Computed values

GAM gives a neutral native Ca interstitial (Caᵢ) in CaLaAl₂Si₂ (space group P3̄m1, #164) (24-site supercell) (remark: doubtful: it relaxed to a cell whose proportions differ from the given one's by over 8%) a near-Fermi-level density of states (DOS, window half-width ≈ 0.4 eV) of 0.439 states/eV per atom.
mBEEF predicts that Zr substituting for Hf in YHfGe (space group P4/nmm) (1 in 8) has a near-Fermi-level density of states (DOS, window half-width ≈ 0.4 eV) of 0.714 states/eV per atom.
DFT (PBEsol) predicts that Sr₂Cu₃Ga₄Ge (space group P4̄m2, #115) has a near-Fermi-level density of states (DOS, window half-width ≈ 0.4 eV) of 0.394 states/eV per atom.
DFT (PBEsol) gives Au₃Cu₂ (space group Fmmm, #69) a near-Fermi-level density of states (DOS, window half-width ≈ 0.4 eV) of 0.294 states/eV per atom, a Hill shear modulus of 33.72 GPa, a Hill-averaged Young's modulus of 94.91 GPa, a VRH Poisson's ratio of 0.407, a vL (polycrystal) of 3.658 km/s and a transverse elastic wave velocity in the polycrystal of 1.446 km/s.
r²SCAN+D3(BJ) predicts that Mg₂ScZn (space group F4̄3m, #216) has a near-Fermi-level density of states (DOS, window half-width ≈ 0.4 eV) of 0.392 states/eV per atom.
r²SCAN+rVV10 gives a neutral vacant Se site (Va_Se) (3-fold site) in PdV₂S₂Se₄ (space group C2/m, #12) (27-site supercell) a near-Fermi-level density of states (DOS, window half-width ≈ 0.4 eV) of 0.303 states/eV per atom, an electron spin polarization in an energy window around EF of 23.18 %, a net magnetic moment of the simulation cell (spin only) of 2.454 μ_B and a maximum site-projected spin moment of 0.889 μ_B.
DFT (PBEsol) predicts that Sr₄CaB₃PN₅ (space group Pm, #6) (dopant pair: middle) has a near-Fermi-level density of states (DOS, window half-width ≈ 0.4 eV) of 0.070 states/eV per atom.
r2SCAN meta-GGA gives substitutional Se on the Te site (Se_Te) in La₂PTe (space group R3̄m, #166) (site fraction 1/7) a near-Fermi-level density of states (DOS, window half-width ≈ 0.4 eV) of 0.414 states/eV per atom.